Simulation summary

HSE06 hybrid DFT gives Sr₂YAsO₆ (R3̄) a calculated VBM–CBM gap of 5.75 eV. HSE06 hybrid DFT gives CoMnO₄ (Pmc2₁) a calculated VBM–CBM gap of 2.47 eV. r2SCAN meta-GGA predicts that CaMnRuAs₂ (I4̄m2) has a calculated VBM–CBM gap of 0.00 eV. r2SCAN meta-GGA gives BaCu₂Si (P6₃/mmc) a calculated VBM–CBM gap of 0.00 eV.